First-principles data

AuCu<sub>4</sub>Ti (F-43m, cubic), 197Au Mössbauer resonance | r2SCAN | electric quadrupole splitting at the gold nucleus: 0.00 mm/s